Q: What does DFT-PBEsol give for V_Ge⁰ in Ge₂HfO₈Si [No. 65] (24-atom supercell) (remark: doubtful: the moment doesn't fit the electron count, so bands are partly filled on this k-mesh)?
A: The computed largest spacing between adjacent energy levels near the Fermi level is 2.493 eV and the computed HOMO-LUMO gap is 0.000 eV.

Task: estimate the DFT-PBE result for intermetallic IrCo₆(100) [No. 12] (slab thickness = 12.4 Å).
Answer: mean density of states in a window of roughly ±0.2 eV centred on E_F 1.150 states/eV per atom, spin polarization near the Fermi level -59.62 % and maximum site-projected spin moment 1.824 Bohr magnetons

Task: estimate the PBE+D3(BJ) result for a (110) slab of KF (potassium fluoride) [No. 225] (slab thickness = 5.6 Å) (remark: doubtful: it includes the strain energy of another functional's geometry).
Answer: surface energy 0.6 J m⁻²

Task: estimate the DFT-PBE result for magnesium zinc mercury selenide (MgZn₂HgSe₄) [No. 25] (remark: doubtful).
Answer: mean electronic dielectric constant ε_∞ 8.197 and mean long-wavelength refractive index 2.863

Q: What does DFT (LDA) give for ordered Sn₀.₂₅Si₀.₇₅ [No. 115]?
A: The lattice parameter along the a axis is 3.999 Å and the unit-cell parameter c is 5.693 Å.

Task: estimate the DFT-PBE result for a (010) slab of GeSe₂ (germanium diselenide) [No. 43] (slab thickness = 22.1 Å).
Answer: surface energy 0.2 J m⁻²

Task: estimate the optB88-vdW result for Ga_In⁰ in B₃GaIn₂N₃P₃ [No. 157] (relative to the pure elements, supercell of 36 atoms) (remark: doubtful: it includes the strain energy of another functional's geometry).
Answer: formation energy -0.9 eV

Q: What does rev-vdW-DF2 give for a sheet of Ge4SSeTe2 [Pm] (2 layers) (remark: doubtful)?
A: The energy of cleavage is 0.4 J m⁻².

Task: estimate the MACE-MPA-0+D3(BJ) (machine-learned potential) result for WMoSe3Te [C2/m].
Answer: Hill-averaged shear modulus G_H 35.03 GPa, polycrystalline Young's modulus (Hill) 88.68 GPa and Poisson's ratio from the Hill-averaged bulk and shear moduli 0.266

Task: estimate the HSEsol result for 4H-zinc sulfide(101̄0) [No. 186] (slab thickness = 10.0 Å).
Answer: IP 6.6 eV
Experimentally, ZnS (phase not stated) has an ionisation energy of 7.5 eV (photothreshold).

Q: What does r2SCAN+rVV10 give for Cd6SnSb [P4/mmm] (remark: doubtful)?
A: The mean density of states in a window of roughly ±0.4 eV centred on E_F is 0.301 states/eV per atom.

Task: estimate the DFT (r2SCAN) result for Ga substituting for Zn in CdZnSeTe [R3m] (1 in 7).
Answer: computed largest spacing between adjacent energy levels near the Fermi level 0.564 eV and computed HOMO-LUMO gap 0.000 eV

Task: estimate the DFT-PBE result for a (101̄0) slab of greenockite (cadmium sulfide) (slab thickness = 7.3 Å).
Answer: average nearest-neighbour interatomic distance 2.482 Å, vertical distance between the film's topmost and bottommost nuclei 5.305 Å and smallest interatomic separation 2.441 Å

Q: What does DFT-PBE give for ordered Zr₀.₅Ti₀.₅Si(010) [No. 26] (slab thickness = 10.4 Å)?
A: The work function is 3.8 eV.

Q: What does DFT-PBE give for orthorhombic manganese phosphide(001) [No. 62] (slab thickness = 8.8 Å)?
A: The average nearest-neighbour interatomic distance is 2.274 Å, the vertical distance between the film's topmost and bottommost nuclei is 8.019 Å and the smallest interatomic separation is 2.243 Å.

Task: estimate the DFT-PBEsol result for the (010) surface of fergusonite LaNbO4 [C2/c] (17.1 Å film).
Answer: IP 6.9 eV